Simulation summary

r²SCAN ΔSCF predicts that an O atom (bonded to 1 Hf at 2.10 Å, 2 Zr at 2.10 to 2.19 Å and 1 Mg at 2.11 Å; bonded to the added Mg; 3.8 Å into the orthorhombic Hf0.5Zr0.5O2 from the electrode's outer plane that the polarization points towards) at Mg on Hf's site (3.0 Å into the orthorhombic Hf0.5Zr0.5O2 from the electrode's outer plane that the polarization points towards) in a stack of TiN(111)/orthorhombic Hf0.5Zr0.5O2/TiN(111) stack with 5.6 additional O atoms per nm² (remark: atoms' shifts narrowly missed their lab check; one small model of the interface; the oxide has a head-to-head domain wall; the oxide's binding energies are probably too high) has an O 1s CEBE (zero at EF, scale calibrated to one measured line) of 531.64 eV.
r2SCAN predicts that the point defect Si_i in zinc blende ZnS (No. 216) (remark: this charge state isn't settled) has a nearest-neighbor Si-S distance (charge state 0) of 2.03 Å and a nearest-neighbor Si-S distance (charge state -1) of 2.10 Å.